First-principles data

r2SCAN on r2SCAN+rVV10 geometries gives a surface Si atom (bonded to 3 O, and to O of the adsorbate; 2.0 Å below the adsorbate-free surface's top heavy atom) beside reacted HCOOH (turned into C2H5O2 (with CH3 from the slab, on Si)) on amorphous SiO2 with 4.1 Si-CH3 per nm² (coverage 0.69 per nm²) (remark: one small patch, and a learned potential made the glass; other products may be lower) a ground-state partial charge on Si from Bader analysis of 3.23 e and a Bader charge on core-ionised Si, counting the hole's positive charge of 3.48 e.